DFT results

We ran r²SCAN+rVV10 on the LaOBr (001) (matlockite structure)–Cu (001) interface (remark: this method failed a lab check: a work of adhesion's change between two substrates) and found that its work of interfacial separation per unit area is 0.44 J/m^2, its min(W_sep, 2γ_metal) is 0.44 J/m^2 and its wetting angle θ is 142 deg. When the cubic ZnS (110)/monoclinic V2Se9 (110) interface is calculated with r²SCAN+rVV10, the interface separation energy is 0.34 J/m^2, the shortest interatomic distance across the interface is 2.41 Å and the interface dipole is 0.41 eV. When the Mo2C (110) (ζ-Fe2N structure)–Al (001) interface is calculated with r²SCAN+rVV10 (remark: this method failed its lab check), the work of interfacial separation per unit area is 3.83 J/m^2, the min(W_sep, 2γ_metal) is 2.39 J/m^2 and the wetting angle θ is 0 deg. We ran r²SCAN+rVV10 on P-6m2 WN(0001) on R-3m RbNdO2(0001) (remark: this method failed a lab check: work of separation) and found that its interface separation energy is 1.01 J/m^2.